Calculated properties

Within r²SCAN, ordered Hf₂.₅Zr₃.₅FeNi [C2] (remark: doubtful: it includes the strain energy of another functional's geometry) is found to have a formation energy referenced to the I4/mmm phases of Hf₆FeNi and Zr₆FeNi of 11.61 meV per atom.

Within r²SCAN, ordered Hf₅.₅Zr₀.₅FeNi [Amm2] (remark: doubtful: it includes the strain energy of another functional's geometry) is found to have a formation energy referenced to the I4/mmm phases of Hf₆FeNi and Zr₆FeNi of -1.68 meV per atom.